Within r2SCAN+rVV10, a rearranged hydroxyl-terminated (OH) hexagonal La2O3(0001) slab after HCl adsorption at 6.7 molecules nm⁻² (1.20 nm² cell) (remark: a rebuilt layer, which a real surface needn't reach) is found to have a shift of the vacuum level from the unmodified surface (against the potential deep in the slab) of 2.05 eV.

Interstitial W in BN in F-43m (neutral) was studied in PBEsol (partly with r2SCAN force constants) + T-matrix and Boltzmann transport (remark: the same calculation in r2SCAN missed its lab check; from a small supercell, whose images affect the defect strongly), where its threshold defect concentration (lowering the lattice thermal conductivity at 300 K by 10%) equals 8.5e+17 cm⁻³ and its threshold defect concentration (lowering the lattice thermal conductivity at 300 K by 50%) equals 1.3e+19 cm⁻³.

the breaking of the Si-Ge bond in a cluster model of SiGe, Si(GeH3)(OH)2-GeH3, on reaction with OH⁻ in the aqueous phase (4 further explicit waters, etchant at 1 mol/L, associative path) was studied in ωB97M-V/C-PCM//B3LYP-D4 (remark: this method missed its lab check), where its Gibbs energy of the reactant complex relative to the separated reactants (25 °C) equals -22.5 kJ/mol, its Gibbs energy of the first transition state relative to the separated reactants (Si-O forms, 25 °C) equals 27.6 kJ/mol, its Gibbs energy of the first intermediate relative to the separated reactants (adduct, 25 °C) equals -8.8 kJ/mol, its Gibbs energy of the second intermediate relative to the separated reactants (with the bond broken and a new group on the center, 25 °C) equals -51.3 kJ/mol, its Gibbs energy of the third transition state relative to the separated reactants (H transfer, 25 °C) equals -36.8 kJ/mol and its Gibbs energy of the product complex relative to the separated reactants (25 °C) equals -114.0 kJ/mol.

Ag on Zn's site in MgZn3Se4 in P-43m (an ordered alloy) was studied in r2SCAN (remark: this charge state isn't settled), where its Bader charge of the Ag atom (defect charge +1) equals 0.40 e.

the product complex of the gas-phase protolysis Mo((CH3)3CN)2(N(CH3)2)2 + H2O2 → Mo((CH3)3CN)2(N(CH3)2)(OOH) + HN(CH3)2 (singlet) was studied in r2SCAN-D4//ωB97X-D3(BJ) (remark: not checked against measurements), where its enthalpy at 298 K relative to the separated reactants equals -104.5 kJ/mol.

the conversion of Ru(acac)2(CO)2* to co-adsorbed Ru(acac)(CO)2* and acac* on Ru(0001) covered beforehand with 5.0 H per nm² (1.59 nm² cell, acac: acetylacetonate) was studied in harmonic transition-state theory on rev-vdW-DF2 (remark: this method missed its lab check on clean surfaces' barriers; the search may have missed a lower arrangement of the layer; DFT didn't follow the whole path; may be too fast, as any rise to the separated fragments isn't counted), where its log10 of the forward rate constant in s⁻¹ (200 °C) equals 6.2, its log10 of the forward rate constant in s⁻¹ (300 °C) equals 7.4, its log10 of the forward rate constant in s⁻¹ (400 °C) equals 8.3 and its log10 of the reaction probability per collision from the gas (300 °C, if the layer doesn't block it) equals 0.0.

Within r2SCAN, V_As near the Al2O3/InAs(001) interface (In-terminated InAs) (2.0 Å into the InAs from interface 1, the upper cation-terminated (001) face of InAs against Al2O3, at a site bonded to 4 In) (remark: one site in one model; one charge is only metastable; a nearby site is lower; a lower state of another sort isn't counted; includes a wider rearrangement of the stack; the defect moves or rebonds away from this site; not converged with the cell's size; the same calculation in HSE06 missed its lab check) is found to have a transition level above valence band of InAs (+2/+1) of -0.12 eV and a transition level above valence band of InAs (+1/-1) of 0.80 eV.

An N atom (bonded to 2 H and C, and to Zr of the surface; donating an H bond to O) of intact adsorbed BuNH2 on hydroxylated monoclinic ZrO2 (-111) facet with 4.5 μ-OH groups per nm² (coverage 0.75 per nm²) was studied in r2SCAN ΔSCF on r2SCAN+rVV10 geometries (remark: its lab check passed, but had no case like this; a bond of the surface opens), where its core-level N 1s binding energy (from the vacuum level of the adsorbate-free surface, calibrated to one measured line) equals 404.10 eV.